Simulation summary

formula	symmetry	case	theory	theoretical band gap [eV]
SrCaNb2O6	Pmn2_1	+2.25% strain along [010], no Poisson relaxation	WC	0.00
VAl4	I4/m	-	HSE12s	0.00
Na5PO4Te	P4/nmm	with the lattice vectors of Ag5PO4Te	HSE06	4.21
HgCd3SeTe3	Cm	-	HISS	1.19
Rh2Pt4In7Sn	Pm	[100] axis strained uniaxially by -1.6%	HSE06	0.00
Rb2LiAsF6	Fm-3m	[001] axis strained uniaxially by -1.2%	r2SCAN+D3(BJ)	4.94
Fe3Ni2	P-3m1	-	mBEEF	0.00
HgGa2S2Se2	P1	-	HSE06	2.20